First-principles data

HSE06 + Boltzmann transport with a constant mean free path predicts that tetragonal Cd2Cu9Ca [P4/mbm] (after r2SCAN structural relaxation) (remark: not checked against measurements) has a three-axis-averaged transverse orbital Δρ/ρ(0) at Bℓ = 100 T nm (ℓ the mean free path) of 9.4 %, a three-axis-averaged transverse orbital Δρ/ρ(0) at Bℓ = 1000 T nm (ℓ the mean free path) of 130 %, a three-axis-averaged longitudinal orbital magnetoresistance at Bλ = 100 T·nm of 5.2 % and a three-axis-averaged longitudinal orbital magnetoresistance at Bλ = 1000 T·nm of 49 %.